{"compound": "Mg2HgN2", "space_group": "No. 139", "method": "GGA-PBEsol", "lowest ω_opt(Γ) (< 0 if imaginary) [cm-1]": 118.8}
{"compound": "Pd2PtAu", "space_group": "No. 123", "method": "PET-OMat-S (machine-learned potential)", "incompressibility [GPa]": 173}
{"compound": "CoNiAg", "space_group": "No. 107", "method": "GGA-PBEsol", "net spin moment [Bohr magnetons per atom]": 0.76}
{"compound": "Cd6S4TeSe", "space_group": "Cm", "method": "PBEsol+D3(BJ)", "remark": "doubtful: it includes the strain energy of another functional's geometry", "E_f [eV/atom]": -0.54}
{"compound": "HfTi3CN2", "space_group": "Imm2", "method": "GGA-PBEsol", "incompressibility [GPa]": 227}
{"compound": "RbCdGaBr6", "space_group": "P312", "method": "GGA-PBEsol", "ε_s": 8.0}
{"compound": "Na2ZnGeSeS3", "space_group": "No. 8", "system": "cell parameters taken from Na2ZnSnSeS3", "method": "HSE", "calculated energy band gap [eV]": 2.04}
{"compound": "InAl4As4Sb", "space_group": "No. 160", "method": "GGA-PBEsol", "remark": "doubtful", "lattice thermal conductivity in the c direction at room temperature [W m⁻¹ K⁻¹]": 11.44}
{"compound": "Pb2GeO4", "space_group": "No. 1", "method": "r²SCAN", "remark": "doubtful: it includes the strain energy of another functional's geometry", "E_f [eV/atom]": -1.30}
{"compound": "MnP-type PdSi", "space_group": "No. 62", "system": "biaxially strained by -3% in the (001) plane", "method": "PET-OMAD-S (machine-learned potential)", "E(ε) − E(0) [meV/atom]": 16.99, "average of the two in-plane principal stresses (tension taken as positive) [GPa]": -6.130}
{"compound": "InAlPAs", "space_group": "No. 156", "system": "P = 2 GPa", "method": "DD-r²SCANH", "calculated energy band gap [eV]": 2.26}
{"compound": "Ca2AuP", "space_group": "No. 225", "method": "r²SCAN+D3(BJ)", "V/N [Å³ per atom]": 22.2}